First-principles data

formula	space group	system	functional	remark	energy of formation [eV]
TiFe4In	F-43m	neutral Ti vacancy (V_Ti), relative to the pure elements, supercell of 24 atoms	GGA-PBEsol	doubtful	3.80